Relaxed structures from a DFT study of these cases:
- an N vacancy with added H near the interface of Al2O3 on GaN(0001)
- an N vacancy near the interface of Al2O3 on GaN(0001)

They can include metastable forms and reference structures, such as a clean host or a free molecule. Learned potentials proposed many of the starting structures, and made any amorphous part.

A periodic cell (Al52Ga75H5N74O79), relaxed in r2SCAN:
285
Lattice="11.4785 0 0 -0.4415 11.47 0 -0.3313 -0.3754 23.6772" pbc="T T T"
N 7.858 5.493 0.035
N 0.793 10.084 0.036
N 8.735 2.451 0.107
N 2.526 4.001 0.077
N 10.95 4.781 0.116
N 6.537 0.167 0.232
N 0.334 1.68 0.18
N 4.749 6.262 0.163
N 1.683 7.058 0.249
N 6.962 8.551 0.151
N 3.906 9.361 0.189
N 10.043 7.83 0.293
N 9.152 10.885 0.285
Ga 5.159 1.479 0.671
Ga 2.156 2.186 0.69
Ga 7.354 3.734 0.672
Ga 4.315 4.465 0.742
Ga 2.545 10.622 0.74
Ga 10.472 3 0.756
Ga 1.221 5.237 0.792
Ga 9.572 6 0.794
Ga 6.555 6.747 0.771
Ga 3.482 7.568 0.812
Ga 0.341 8.353 0.829
Ga 5.669 9.822 0.829
Ga 10.964 11.331 0.794
Ga 8.297 0.726 0.851
Ga 8.681 9.08 0.886
N 5.184 1.435 2.662
N 2.109 2.186 2.658
N 10.495 2.956 2.706
N 7.393 3.724 2.673
N 4.311 4.484 2.702
N 1.221 5.251 2.736
N 9.601 6.011 2.742
N 6.527 6.783 2.731
N 2.54 10.613 2.705
N 10.949 11.364 2.736
N 8.283 0.681 2.778
N 3.434 7.555 2.751
N 0.35 8.323 2.765
N 8.717 9.084 2.809
N 5.647 9.846 2.766
Ga 3.432 0.926 3.337
Ga 0.349 1.688 3.348
Ga 5.638 3.208 3.332
Ga 2.554 3.958 3.331
Ga 6.504 0.176 3.371
Ga 8.719 2.475 3.366
Ga 10.922 4.736 3.359
Ga 7.832 5.494 3.363
Ga 4.761 6.265 3.352
Ga 1.669 7.035 3.379
Ga 10.051 7.795 3.382
Ga 6.953 8.56 3.415
Ga 3.868 9.349 3.369
Ga 0.795 10.106 3.395
Ga 9.175 10.874 3.401
N 6.51 0.167 5.321
N 3.425 0.918 5.297
N 0.341 1.678 5.305
N 8.724 2.453 5.322
N 5.639 3.217 5.294
N 2.552 3.949 5.28
N 10.904 4.725 5.304
N 7.835 5.512 5.318
N 4.753 6.28 5.307
N 1.655 7.02 5.332
N 10.054 7.795 5.332
N 3.865 9.342 5.322
N 0.784 10.096 5.339
N 6.963 8.574 5.361
N 9.18 10.864 5.35
Ga 4.31 4.493 5.924
Ga 1.204 5.198 5.886
Ga 3.43 7.554 5.933
Ga 8.281 0.665 5.965
Ga 5.184 1.44 5.95
Ga 2.1 2.178 5.958
Ga 10.493 2.939 5.964
Ga 7.401 3.73 5.956
Ga 9.599 6.016 5.965
Ga 6.516 6.785 5.971
Ga 0.332 8.315 5.958
Ga 8.744 9.075 5.992
Ga 5.63 9.856 5.973
Ga 2.546 10.615 5.976
Ga 10.945 11.372 5.991
N 1.176 5.145 7.819
N -0.073 -0.118 7.944
N 8.285 0.648 7.917
N 5.175 1.453 7.897
N 2.091 2.173 7.919
N 10.496 2.914 7.923
N 7.408 3.741 7.907
N 4.301 4.52 7.871
N 9.598 6.022 7.92
N 6.508 6.809 7.92
N 3.392 7.559 7.899
N 0.353 8.297 7.924
N 8.778 9.066 7.946
N 5.624 9.862 7.92
N 2.541 10.619 7.922
Ga 1.63 6.937 8.327
Ga 8.716 2.435 8.541
Ga 5.625 3.243 8.509
Ga 2.562 3.952 8.503
Ga 10.871 4.711 8.534
Ga 4.73 6.311 8.544
Ga 6.983 8.608 8.54
Ga 6.503 0.193 8.563
Ga 3.425 0.925 8.578
Ga 0.342 1.651 8.621
Ga 7.827 5.535 8.574
Ga 10.097 7.774 8.635
Ga 3.853 9.349 8.573
Ga 0.804 10.073 8.619
Ga 9.195 10.865 8.586
H 1.391 6.449 9.929
N 5.616 3.306 10.434
N 6.489 0.27 10.507
N 3.411 0.977 10.532
N 8.713 2.453 10.477
N 2.587 3.987 10.474
N 10.812 4.71 10.513
N 7.79 5.577 10.537
N 4.644 6.415 10.469
N 7.029 8.671 10.47
N 3.88 9.43 10.502
N 9.228 10.886 10.531
N 0.341 1.648 10.622
N 10.235 7.756 10.593
N 0.834 10.079 10.568
Ga 1.143 5.12 10.93
Ga 10.444 2.906 11.138
Ga 7.387 3.75 11.054
Ga 4.351 4.613 11.078
Ga 6.444 6.904 11.101
Ga 8.852 9.09 11.107
Ga 5.664 9.935 11.073
Ga 8.28 0.665 11.182
Ga 5.157 1.559 11.167
Ga 2.116 2.227 11.201
Ga 2.565 10.674 11.203
Ga 9.543 6.054 11.281
Ga 3.274 7.738 11.277
Ga -0.501 11.277 11.297
Ga 0.634 8.28 11.404
H 8.332 0.624 12.715
O 1.058 5.109 12.767
O 4.801 1.962 12.941
O 7.319 3.389 12.877
O 4.781 4.801 12.921
O 6.622 7.393 12.867
O 9.093 8.989 12.944
O 5.399 10.025 12.895
O 1.841 2.531 13.034
O 3.988 7.563 12.969
O 10.39 3.025 13.071
O 9.059 6.137 13.145
O -0.218 10.729 13.096
O 2.589 10.871 13.101
O 0.208 7.905 13.295
Al 5.609 3.329 13.746
Al 8.182 7.684 13.684
Al 0.495 3.644 13.78
Al 5.364 8.416 13.842
Al 8.726 2.918 13.887
Al 4.079 6.096 13.942
Al 4.207 10.901 13.929
Al 0.853 6.409 13.951
Al 10.586 9.243 14.088
Al 1.154 11.187 14.32
Al 2.835 2.45 14.53
O 2.453 6.19 14.74
O 8.649 1.345 14.753
O -0.271 5.229 14.809
Al 9.351 5.74 14.927
O 6.989 8.628 14.883
O 5.519 0.506 15.015
O 4.129 3.619 15.002
O 4.3 9.449 14.991
O 0.407 0.84 15.145
O 5.106 6.846 15.132
O 9.626 7.626 15.124
O 3.015 0.802 15.237
O 6.656 2.995 15.23
O 8.988 4.022 15.192
O 9.457 10.266 15.238
O 0.736 9.701 15.27
Al 10.146 0.528 15.365
O 1.351 3.195 15.356
Al 7.018 1.19 15.595
O 7.552 5.948 15.691
Al 7.978 9.653 15.968
Al 6.525 7.326 16.164
Al 7.469 4.228 16.302
Al 4.485 0.866 16.501
Al 2.455 6.508 16.489
Al 0.63 1.993 16.629
Al -0.121 5.062 16.618
O 7.248 11.105 16.561
Al 4.356 3.982 16.731
Al 4.091 9.179 16.672
O 10.33 1.452 16.846
O 2.607 8.233 16.839
O 0.775 6.505 16.859
Al 0.997 9.121 16.898
O 9.768 5.821 16.967
Al 9.632 7.607 17.029
O 7.987 8.288 17.115
O 6.145 1.457 17.212
O 3.815 2.392 17.29
O 5.931 4.53 17.384
O 3.238 5.23 17.419
O 5.348 8.086 17.376
O 10.788 8.893 17.442
O 0.006 3.564 17.518
O 3.972 10.776 17.465
O 8.512 3.824 17.781
Al 9.558 2.458 18.035
Al 7.138 0.378 18.082
O 1.508 1.397 18.11
O 1.565 9.863 18.488
Al 9.072 5.36 18.7
O 8.491 1.189 18.765
Al 3.308 2.333 18.979
O 9.703 7.219 19.009
Al 5.072 7.686 19.079
Al 10.274 9.307 19.116
Al 1.531 -0.011 19.206
Al 5.896 4.644 19.21
O 5.904 10.799 19.255
O -0.629 11.024 19.306
Al 0.314 3.469 19.389
O 2.138 3.684 19.354
Al 2.925 5.33 19.37
O 4.648 6.018 19.431
O 3.745 8.82 19.435
O 8.684 10.124 19.362
Al 4.087 10.662 19.363
O 10.565 2.197 19.507
O 10.708 4.957 19.473
O 1.668 6.649 19.456
O 3.392 0.614 19.606
Al 9.862 0.501 19.682
O 4.812 3.275 19.678
O 7.542 5.212 19.71
Al 1.942 8.452 19.658
Al -0.195 6.67 19.827
O 6.503 8.096 19.948
Al 7.112 9.691 19.867
O 0.113 8.509 20.087
O 1.576 -0.276 21.14
O 6.729 2.08 21.34
O 0.538 3.617 21.314
O 3.039 5.143 21.303
O 3.976 10.627 21.327
O 9.324 0.629 21.415
O 5.806 4.772 21.529
O 2.038 8.652 21.477
O 3.404 2.289 21.553
Al 5.24 2.938 21.556
O 8.959 3.853 21.581
Al 7.603 5.132 21.65
O 10.788 6.322 21.567
O 7.236 9.763 21.639
Al 3.162 0.46 21.676
O 8.022 6.921 21.731
O 4.829 7.645 21.744
O 10.023 9.264 21.745
Al 0.473 9.594 21.765
Al 8.344 2.129 21.896
Al 2.235 3.645 21.865
Al 10.606 4.517 21.906
Al 6.632 8.071 21.89
Al 4.477 5.898 21.977
Al 3.665 9.007 22.011
Al 9.629 7.528 22.145
Al 8.76 10.478 22.144
H -0.019 1.279 22.835
H 6.243 -0.24 22.888
H 1.347 6.711 22.905
N 3.093 0.506 23.648
N 5.261 2.86 23.645

A periodic cell (Al52Ga75H5N74O79, charge +1, net moment 1 μB), relaxed in r2SCAN:
285
Lattice="11.4785 0 0 -0.4415 11.47 0 -0.3313 -0.3754 23.6772" pbc="T T T"
N 7.856 5.496 0.039
N 0.793 10.085 0.042
N 8.734 2.454 0.112
N 2.523 4.004 0.076
N 10.949 4.783 0.126
N 6.535 0.169 0.235
N 0.332 1.683 0.188
N 4.747 6.264 0.172
N 6.96 8.553 0.155
N 3.903 9.361 0.193
N 1.68 7.059 0.256
N 10.041 7.832 0.298
N 9.152 10.889 0.289
Ga 5.157 1.482 0.67
Ga 2.155 2.191 0.692
Ga 7.351 3.737 0.673
Ga 4.311 4.465 0.745
Ga 2.543 10.625 0.743
Ga 10.47 3.003 0.763
Ga 1.221 5.238 0.797
Ga 9.569 6.002 0.799
Ga 6.553 6.749 0.773
Ga 3.478 7.57 0.818
Ga 0.339 8.354 0.834
Ga 5.666 9.825 0.829
Ga 10.963 11.334 0.797
Ga 8.295 0.729 0.852
Ga 8.679 9.084 0.887
N 5.181 1.437 2.664
N 2.106 2.192 2.665
N 10.493 2.961 2.716
N 7.39 3.726 2.677
N 4.305 4.485 2.71
N 1.22 5.255 2.745
N 6.524 6.784 2.736
N 2.536 10.615 2.711
N 10.947 11.367 2.742
N 8.28 0.685 2.781
N 9.6 6.012 2.751
N 3.43 7.557 2.76
N 0.347 8.324 2.773
N 8.715 9.087 2.812
N 5.643 9.849 2.769
Ga 3.428 0.93 3.335
Ga 0.347 1.691 3.349
Ga 5.635 3.209 3.329
Ga 2.548 3.963 3.339
Ga 6.501 0.18 3.367
Ga 8.716 2.478 3.366
Ga 10.924 4.74 3.367
Ga 7.83 5.494 3.361
Ga 4.758 6.266 3.352
Ga 1.666 7.036 3.384
Ga 10.048 7.797 3.382
Ga 6.95 8.563 3.41
Ga 3.865 9.352 3.368
Ga 0.791 10.108 3.396
Ga 9.172 10.878 3.398
N 6.507 0.171 5.321
N 3.419 0.922 5.3
N 0.338 1.68 5.312
N 8.723 2.457 5.326
N 5.635 3.217 5.296
N 2.542 3.958 5.3
N 10.911 4.731 5.322
N 7.834 5.511 5.32
N 4.75 6.281 5.314
N 1.652 7.024 5.347
N 10.049 7.798 5.34
N 3.86 9.344 5.328
N 0.777 10.096 5.346
N 6.958 8.577 5.359
N 9.174 10.869 5.351
Ga 5.179 1.44 5.945
Ga 4.309 4.491 5.919
Ga 1.203 5.212 5.914
Ga 3.429 7.556 5.93
Ga 11.38 -0.095 5.986
Ga 8.276 0.669 5.961
Ga 2.096 2.181 5.958
Ga 10.491 2.942 5.963
Ga 7.396 3.729 5.952
Ga 9.595 6.016 5.96
Ga 6.517 6.787 5.96
Ga 0.326 8.315 5.957
Ga 8.736 9.081 5.981
Ga 5.628 9.861 5.963
Ga 2.54 10.619 5.968
N -0.082 -0.116 7.947
N 8.28 0.652 7.918
N 5.167 1.448 7.897
N 2.086 2.177 7.925
N 10.496 2.922 7.928
N 7.403 3.736 7.909
N 4.303 4.514 7.872
N 1.181 5.179 7.88
N 9.591 6.021 7.921
N 6.514 6.809 7.915
N 3.396 7.559 7.913
N 0.339 8.295 7.939
N 8.764 9.073 7.942
N 5.62 9.869 7.916
N 2.529 10.617 7.922
Ga 1.634 6.968 8.353
Ga 8.716 2.435 8.538
Ga 5.623 3.232 8.506
Ga 2.567 3.951 8.505
Ga 10.863 4.716 8.542
Ga 4.744 6.299 8.514
Ga 6.971 8.611 8.528
Ga 3.853 9.358 8.544
Ga 6.498 0.198 8.559
Ga 3.419 0.923 8.574
Ga 0.336 1.653 8.613
Ga 7.824 5.527 8.564
Ga 10.065 7.777 8.607
Ga 0.791 10.074 8.599
Ga 9.185 10.869 8.58
H 1.448 6.6 10.132
N 5.612 3.281 10.435
N 4.703 6.373 10.447
N 6.478 0.273 10.511
N 3.397 0.946 10.532
N 8.717 2.449 10.477
N 2.591 3.984 10.473
N 10.816 4.718 10.523
N 7.795 5.555 10.533
N 6.997 8.67 10.465
N 3.87 9.426 10.483
N 9.215 10.885 10.531
N 0.335 1.639 10.617
N 10.143 7.753 10.576
N 0.817 10.047 10.565
Ga 1.147 5.108 10.939
Ga 10.445 2.905 11.145
Ga 7.381 3.729 11.051
Ga 4.358 4.582 11.083
Ga 6.487 6.885 11.1
Ga 8.783 9.112 11.115
Ga 5.66 9.951 11.084
Ga 8.271 0.673 11.186
Ga 5.135 1.547 11.179
Ga 2.113 2.213 11.186
Ga 3.504 7.71 11.216
Ga 2.549 10.646 11.215
Ga -0.082 -0.178 11.303
Ga 9.526 6.027 11.295
Ga 0.33 8.378 11.403
H 8.321 0.603 12.718
O 1.09 5.092 12.772
O 7.317 3.364 12.87
O 4.803 4.804 12.911
O 6.606 7.397 12.861
O 9.091 8.967 12.939
O 5.351 10.023 12.894
O 4.745 1.98 12.953
O 1.844 2.502 13.008
O 3.952 7.549 12.969
O 10.401 3.02 13.073
O 9.057 6.135 13.149
O -0.226 10.679 13.081
O 2.566 10.83 13.092
O 0.228 7.864 13.224
Al 8.164 7.674 13.693
Al 5.616 3.326 13.753
Al 0.522 3.618 13.783
Al 8.73 2.917 13.892
Al 4.087 6.074 13.949
Al 5.347 8.424 13.859
Al 0.873 6.386 13.955
Al 4.17 10.918 13.961
Al 10.563 9.217 14.133
Al 1.146 11.135 14.322
Al 2.889 2.407 14.471
O 8.664 1.342 14.749
O 2.468 6.179 14.742
O -0.247 5.219 14.817
Al 9.369 5.742 14.936
O 6.987 8.637 14.876
O 5.55 0.509 15.007
O 4.141 3.623 14.989
O 4.292 9.455 15.003
O 5.109 6.861 15.117
O 9.656 7.643 15.112
O 3.07 0.747 15.19
O 0.431 0.792 15.162
O 6.671 2.996 15.224
O 8.987 4.031 15.183
O 0.709 9.624 15.245
O 9.448 10.274 15.238
O 1.401 3.145 15.321
Al 10.16 0.534 15.376
Al 7.04 1.193 15.6
O 7.559 5.965 15.671
Al 7.971 9.662 15.969
Al 6.527 7.334 16.168
Al 7.469 4.24 16.292
Al 4.514 0.865 16.505
Al 2.473 6.525 16.486
Al 0.662 2.013 16.623
Al -0.1 5.116 16.635
O 7.255 11.113 16.57
Al 4.345 3.98 16.725
Al 4.103 9.193 16.691
O 10.35 1.514 16.82
O 0.768 6.607 16.795
O 2.635 8.238 16.838
O 9.774 5.834 16.948
Al 0.981 9.04 16.89
Al 9.624 7.616 17.047
O 7.98 8.287 17.102
O 6.161 1.469 17.212
O 3.818 2.383 17.274
O 5.925 4.54 17.367
O 3.216 5.224 17.408
O 5.355 8.087 17.378
O 10.761 8.914 17.442
O 0.093 3.612 17.5
O 3.993 10.787 17.476
O 8.516 3.84 17.769
Al 9.542 2.463 18.031
Al 7.139 0.383 18.091
O 1.528 1.399 18.104
O 1.552 9.842 18.467
Al 9.069 5.366 18.703
O 8.501 1.191 18.759
Al 3.304 2.326 18.968
O 9.692 7.212 18.998
Al 5.074 7.689 19.084
Al 10.282 9.336 19.119
Al 1.545 -0.02 19.191
Al 5.892 4.645 19.201
O 5.913 10.807 19.267
O -0.623 11.046 19.299
Al 0.324 3.487 19.378
O 2.149 3.683 19.366
O 10.714 4.969 19.447
Al 2.925 5.332 19.377
O 4.644 6.019 19.415
O 1.659 6.65 19.434
O 3.746 8.825 19.432
O 8.689 10.135 19.367
Al 4.099 10.666 19.38
O 10.571 2.219 19.482
O 3.394 0.609 19.605
Al 9.872 0.52 19.688
O 4.814 3.272 19.666
O 7.537 5.211 19.705
Al 1.94 8.454 19.655
Al -0.205 6.676 19.832
O 6.505 8.102 19.95
Al 7.12 9.696 19.876
O 0.105 8.51 20.084
O 1.581 -0.285 21.135
O 6.731 2.083 21.34
O 0.534 3.628 21.309
O 3.037 5.153 21.304
O 3.977 10.626 21.334
O 9.332 0.641 21.417
O 5.801 4.774 21.529
O 2.036 8.644 21.475
O 3.406 2.29 21.554
Al 5.239 2.939 21.551
O 8.959 3.858 21.581
Al 7.599 5.134 21.65
O 10.779 6.32 21.565
O 7.242 9.766 21.646
Al 3.16 0.461 21.679
O 8.02 6.922 21.732
O 4.828 7.644 21.743
O 10.026 9.268 21.75
Al 0.474 9.593 21.771
Al 8.342 2.136 21.902
Al 2.234 3.648 21.859
Al 10.605 4.517 21.92
Al 6.632 8.074 21.894
Al 4.476 5.899 21.988
Al 3.661 9.004 22.014
Al 8.766 10.485 22.147
Al 9.625 7.531 22.15
H -0.023 1.285 22.843
H 6.241 -0.238 22.891
H 1.348 6.712 22.912
N 5.259 2.863 23.649
N 3.089 0.508 23.652

A periodic cell (Al52Ga75H5N74O79, charge +1, net moment 1 μB), relaxed in r2SCAN:
285
Lattice="11.4785 0 0 -0.4415 11.47 0 -0.3313 -0.3754 23.6772" pbc="T T T"
N 7.854 5.492 0.036
N 0.791 10.081 0.038
N 8.732 2.45 0.109
N 2.521 4 0.073
N 10.947 4.779 0.122
N 6.533 0.164 0.232
N 0.331 1.679 0.185
N 4.745 6.26 0.168
N 6.958 8.549 0.152
N 3.9 9.358 0.189
N 1.679 7.055 0.252
N 10.04 7.828 0.295
N 9.15 10.884 0.286
Ga 5.155 1.478 0.667
Ga 2.153 2.187 0.69
Ga 7.349 3.733 0.67
Ga 4.309 4.461 0.742
Ga 2.541 10.62 0.742
Ga 8.293 0.725 0.849
Ga 10.468 2.999 0.76
Ga 1.219 5.234 0.794
Ga 9.568 5.998 0.796
Ga 6.551 6.745 0.77
Ga 3.476 7.566 0.814
Ga 0.337 8.351 0.83
Ga 5.664 9.82 0.827
Ga 10.962 11.329 0.795
Ga 8.678 9.079 0.884
N 5.179 1.432 2.661
N 2.105 2.187 2.663
N 10.492 2.957 2.713
N 7.389 3.721 2.673
N 4.304 4.481 2.707
N 1.219 5.25 2.741
N 9.6 6.007 2.749
N 6.522 6.779 2.733
N 2.535 10.61 2.71
N 10.947 11.361 2.74
N 8.279 0.68 2.778
N 3.429 7.552 2.756
N 0.346 8.32 2.769
N 8.714 9.081 2.81
N 5.641 9.844 2.767
Ga 3.427 0.925 3.333
Ga 0.346 1.685 3.347
Ga 5.634 3.205 3.325
Ga 2.547 3.958 3.337
Ga 6.499 0.175 3.364
Ga 8.716 2.473 3.362
Ga 10.924 4.735 3.364
Ga 7.829 5.489 3.357
Ga 4.756 6.263 3.35
Ga 1.665 7.032 3.38
Ga 10.049 7.793 3.382
Ga 6.949 8.558 3.407
Ga 3.862 9.346 3.369
Ga 0.79 10.102 3.396
Ga 9.171 10.873 3.395
N 6.507 0.165 5.318
N 3.418 0.916 5.298
N 0.338 1.673 5.31
N 8.723 2.451 5.322
N 5.635 3.211 5.292
N 2.541 3.954 5.298
N 10.912 4.726 5.32
N 7.833 5.505 5.315
N 4.748 6.278 5.313
N 1.652 7.018 5.341
N 10.052 7.793 5.34
N 3.857 9.336 5.33
N 0.777 10.087 5.348
N 9.175 10.864 5.349
N 6.959 8.572 5.356
Ga 5.178 1.434 5.941
Ga 7.396 3.723 5.947
Ga 4.309 4.485 5.914
Ga 1.205 5.212 5.912
Ga 3.421 7.549 5.937
Ga 8.277 0.664 5.956
Ga 2.095 2.177 5.956
Ga 10.492 2.937 5.959
Ga 9.595 6.011 5.955
Ga 6.517 6.782 5.954
Ga 0.331 8.304 5.966
Ga 8.737 9.076 5.978
Ga 5.627 9.855 5.959
Ga 2.538 10.614 5.969
Ga 10.939 11.368 5.985
N -0.08 -0.123 7.947
N 8.28 0.646 7.914
N 5.166 1.442 7.893
N 2.087 2.171 7.922
N 10.496 2.915 7.923
N 7.404 3.729 7.903
N 4.304 4.507 7.866
N 1.179 5.165 7.88
N 9.59 6.014 7.915
N 6.516 6.804 7.909
N 3.389 7.55 7.921
N 8.763 9.068 7.938
N 5.619 9.864 7.913
N 2.526 10.612 7.924
N 0.345 8.28 7.95
Ga 1.63 6.941 8.43
Ga 8.718 2.43 8.533
Ga 5.625 3.226 8.499
Ga 2.569 3.945 8.504
Ga 10.861 4.71 8.539
Ga 4.746 6.291 8.501
Ga 6.97 8.605 8.52
Ga 3.851 9.351 8.537
Ga 6.499 0.193 8.552
Ga 3.418 0.918 8.573
Ga 0.337 1.648 8.611
Ga 7.825 5.519 8.556
Ga 10.064 7.77 8.6
Ga 0.79 10.063 8.603
Ga 9.186 10.864 8.576
N 5.616 3.275 10.428
N 4.726 6.357 10.437
N 6.481 0.271 10.504
N 3.394 0.944 10.532
N 8.724 2.448 10.473
N 2.594 3.989 10.469
N 10.821 4.722 10.515
N 7.8 5.545 10.525
N 6.992 8.667 10.459
N 3.869 9.423 10.48
N 9.216 10.884 10.528
N 0.338 1.638 10.614
N 10.121 7.748 10.57
N 0.811 10.036 10.573
Ga 1.165 5.183 10.89
Ga 7.383 3.722 11.046
Ga 10.454 2.91 11.14
Ga 4.361 4.57 11.076
Ga 6.507 6.874 11.095
Ga 8.77 9.115 11.111
Ga 5.66 9.954 11.076
Ga 8.274 0.674 11.181
Ga 5.137 1.542 11.172
Ga 2.112 2.223 11.186
H 1.887 7.521 11.219
Ga 3.59 7.703 11.198
Ga 2.544 10.645 11.214
Ga -0.081 -0.175 11.301
Ga 9.527 6.014 11.29
Ga 0.274 8.386 11.402
H 8.317 0.601 12.713
O 1.083 5.107 12.745
O 4.758 1.973 12.944
O 7.319 3.365 12.866
O 4.802 4.801 12.903
O 6.61 7.392 12.855
O 9.09 8.969 12.933
O 5.353 10.012 12.886
O 1.845 2.513 13.007
O 3.951 7.541 12.962
O 10.401 3.024 13.066
O 9.058 6.134 13.143
O -0.229 10.686 13.081
O 2.567 10.826 13.093
O 0.22 7.878 13.22
Al 5.615 3.323 13.746
Al 8.168 7.673 13.69
Al 0.521 3.634 13.766
Al 8.733 2.915 13.884
Al 4.082 6.064 13.946
Al 0.865 6.39 13.938
Al 5.348 8.412 13.855
Al 4.175 10.908 13.953
Al 10.562 9.22 14.131
Al 1.144 11.141 14.323
Al 2.872 2.417 14.482
O 8.659 1.341 14.742
O 2.459 6.184 14.733
O -0.25 5.224 14.805
Al 9.365 5.739 14.932
O 6.985 8.633 14.871
O 5.542 0.504 15.003
O 4.134 3.63 14.982
O 4.292 9.447 14.995
O 5.107 6.855 15.109
O 9.651 7.642 15.107
O 0.426 0.796 15.159
O 3.057 0.756 15.191
O 6.663 2.994 15.221
O 8.985 4.027 15.178
O 0.707 9.629 15.244
O 9.444 10.273 15.234
O 1.386 3.156 15.318
Al 10.154 0.533 15.372
Al 7.033 1.19 15.594
O 7.556 5.961 15.664
Al 7.968 9.658 15.966
Al 6.524 7.328 16.163
Al 7.466 4.236 16.287
Al 4.507 0.863 16.499
Al 2.465 6.522 16.479
Al 0.653 2.013 16.62
Al -0.102 5.109 16.624
O 7.251 11.11 16.564
Al 4.344 3.981 16.72
Al 4.099 9.188 16.685
O 10.342 1.51 16.818
O 0.763 6.599 16.797
O 2.629 8.236 16.831
O 9.771 5.83 16.94
Al 0.979 9.044 16.887
Al 9.622 7.611 17.042
O 7.977 8.283 17.098
O 6.155 1.464 17.206
O 3.815 2.385 17.267
O 5.924 4.54 17.363
O 3.214 5.225 17.401
O 5.35 8.082 17.371
O 10.759 8.912 17.436
O 0.083 3.609 17.497
O 3.987 10.784 17.469
O 8.512 3.837 17.764
Al 9.536 2.46 18.029
Al 7.134 0.379 18.086
O 1.523 1.398 18.099
O 1.549 9.841 18.465
Al 9.067 5.363 18.698
O 8.495 1.187 18.756
Al 3.3 2.324 18.96
O 9.69 7.208 18.991
Al 5.071 7.686 19.079
Al 10.279 9.334 19.113
Al 1.541 -0.021 19.187
Al 5.89 4.643 19.197
O 5.908 10.803 19.261
O -0.626 11.044 19.294
Al 0.32 3.484 19.374
O 2.146 3.681 19.359
O 10.709 4.965 19.446
Al 2.922 5.33 19.372
O 4.641 6.016 19.412
O 1.656 6.648 19.431
O 3.742 8.822 19.426
O 8.686 10.131 19.363
Al 4.094 10.663 19.374
O 10.566 2.215 19.479
O 3.39 0.607 19.598
Al 9.868 0.516 19.685
O 4.811 3.269 19.661
O 7.535 5.208 19.702
Al 1.937 8.451 19.652
Al -0.207 6.672 19.826
O 6.502 8.099 19.945
Al 7.116 9.693 19.872
O 0.102 8.507 20.079
O 1.578 -0.287 21.131
O 6.728 2.08 21.336
O 0.532 3.625 21.305
O 3.035 5.148 21.3
O 3.973 10.623 21.329
O 9.329 0.636 21.414
Al 5.236 2.935 21.547
O 5.799 4.771 21.525
O 2.033 8.642 21.471
O 3.404 2.287 21.551
O 8.957 3.854 21.578
Al 7.597 5.13 21.646
O 10.777 6.318 21.561
O 7.239 9.763 21.642
Al 3.157 0.458 21.676
O 8.018 6.919 21.728
O 4.825 7.642 21.74
O 10.023 9.264 21.747
Al 0.472 9.591 21.768
Al 8.34 2.132 21.899
Al 2.232 3.645 21.856
Al 10.603 4.514 21.915
Al 6.629 8.07 21.89
Al 4.473 5.896 21.983
Al 3.659 9.002 22.011
Al 9.623 7.527 22.147
Al 8.763 10.481 22.144
H -0.024 1.28 22.841
H 6.239 -0.243 22.888
H 1.345 6.708 22.909
N 3.087 0.504 23.649
N 5.257 2.859 23.646
